First-principles data

crystal & case & functional & remark & result \\
\hline
amorphous HfO$_2$ with 6.7 OH/nm² & reaction O-H* + Y(MeCp)3 → O-Y(MeCp)2* + MeCpH (Y(MeCp)3 = tris(methylcyclopentadienyl)yttrium) at a full inhibitor layer of aniline (bound by aniline + OH* → C6H6N* + H2O; 4.2 per nm²), less one molecule per cell,, at a gas pressure of 10 Pa, in a 1.19 nm² simulation cell & transition-state theory on HSE06-D3(BJ)//r2SCAN+rVV10 & not checked against measurements; a surface atom is drawn up, over an unknown barrier; an unconfirmed saddle; one patch of a glass that a learned potential made; with estimated vibrations & log10 of the site-normalized net reaction rate in s⁻¹ at 150 °C, with competing channels neglected -21.8; log10 of the site-normalized net reaction rate in s⁻¹ at 250 °C, with competing channels neglected -18.3; log10 of the site-normalized net reaction rate in s⁻¹ at 350 °C, with competing channels neglected -15.8 \\
bare W(110) & reaction Mo(cht)(CO)3 → Mo(cht)(CO)2* + CO* (Mo(cht)(CO)3 = tricarbonyl(cycloheptatriene)molybdenum) at a full inhibitor layer of ethanol (bound by EtOH → C2H5O* + ½ H2; 6.7 per nm²), 1.48 nm² cell, gas at 10 Pa & transition-state theory on optB88-vdW//r2SCAN+rVV10 & not checked against measurements; a higher saddle may lie on the way; from a constrained structure, not a true saddle; other bonds change too; the inhibitors move aside, over an unknown barrier; the top is only an upper limit; the top may be a constrained point on the way into the layer; with estimated vibrations & log10(k/s⁻¹) from the adsorbed state at 250 °C -19.2 \\
dried amorphous SiO2, with strained, exposed Si and 1.4 free OH per nm² & reaction O-H* + Hf(NMe2)4 → O-Hf(NMe2)3* + HNMe2 (Hf(NMe2)4 = tetrakis(dimethylamido)hafnium) at a full inhibitor layer of aniline (bound by aniline → C6H6N* + H*; 1.4 per nm²), 1.45 nm² cell, gas at 10 Pa & transition-state theory on rev-vdW-DF2//r2SCAN+rVV10 & not checked against measurements; from a constrained structure, not a true saddle; one patch of a glass that a learned potential made; the slab has a lower form; with estimated vibrations & Arrhenius activation energy at 250 °C, relative to the adsorbed state 0.66 eV; log10(k/s⁻¹) from the adsorbed state at 250 °C 6.7; log10 of the backward rate constant (s⁻¹) at 250 °C 8.2; log10 of the fraction of impinging molecules that react at 250 °C -1.0 \\
bare TiN(100) & reaction [C6H13S]* + Mo(CO)6 → [C6H13S]Mo(CO)5* + CO at a full inhibitor layer of hexanethiol (bound by HexSH → C6H13S* + ½ H2; 5.6 per nm²), less one molecule per cell,, 1.78 nm² cell, gas at 10 Pa & transition-state theory on rev-vdW-DF2//r2SCAN+rVV10 & not checked against measurements; a higher saddle may lie on the way; from a constrained structure, not a true saddle; with estimated vibrations & Arrhenius activation energy at 250 °C, relative to the adsorbed state 3.14 eV; log10(k/s⁻¹) from the adsorbed state at 250 °C -19.7; log10 of the fraction of impinging molecules that react at 250 °C -33.0 \\